{"compound": "bare Ge(100)-p(2×2) buckled-dimer surface", "system": "etch step (*Ge)2(*GeI)GeI → the surface without it + GeI2(g) (GeI2 leaving, with its neighbour's I; once the site has reacted with 1 I2), 1.28 nm² cell", "method": "r2SCAN+rVV10", "remark": "a structure isn't fully relaxed; the saddle covers only part of the step", "germanium-iodine distance in the transition-state geometry, for the bond that forms [Å]": 2.91, "Ge-I separation at the saddle point (bond broken in the reaction) [Å]": 2.76, "Ge-Ge distance at the transition state (a bond that the reaction breaks, shortest of 3) [Å]": 2.49, "Ge-Ge distance at the transition state (a bond that the reaction breaks, longest of 3) [Å]": 3.36, "lower bound on the imaginary frequency of the transition state [cm-1]": 118}